First-principles data

r²SCAN + SOC run on beta-BaP2O6, holes (remark: The holes are so heavy that they may hop rather than move in bands, which the calculation assumes) finished: maximum power factor per unit relaxation time (PF/τ) at 300 K = 9.9 ×10¹⁰ W/(m K² s), maximum power factor per unit relaxation time (PF/τ) at 600 K = 12 ×10¹⁰ W/(m K² s), maximum power factor per unit relaxation time (PF/τ) at 900 K = 11 ×10¹⁰ W/(m K² s)
DFT-r2SCAN run on 2-MnP4 (remark: without LO-TO splitting) finished: highest-frequency Γ mode without LO–TO splitting = 537 1/cm